First-principles data

glassy InGaZnO₄, O atom (bonded to 3 In and 1 Ga; 3.21 Å from the defect) at interstitial H (charge -1; as H on metal; nearest metals Zn at 1.7 Å, In at 1.9 Å, Zn at 2.6 Å, Zn at 3.4 Å and Ga at 3.4 Å); LAK on r²SCAN geometries (remark: such values missed their lab check; a learned potential made the glass; usually not the lowest form at this charge); C_Q (e²qQ/h) of ¹⁷O -1.35 MHz